Calculated properties

SiTa₃ [P4₂/n, #86] by r2SCAN meta-GGA => volume per atom 16.8 Å3/atom
Rb2CoTe3O12 [P4332] by r2SCAN+U => volume per atom 13.8 Å3/atom
CrO₆U [C2/m, #12] by r2SCAN+rVV10 => volume per atom 14.6 Å3/atom
ordered YGa₀.₅Al₀.₅S₃ [R3m, #160] by HSE06+D3 => volume per atom 22.2 Å3/atom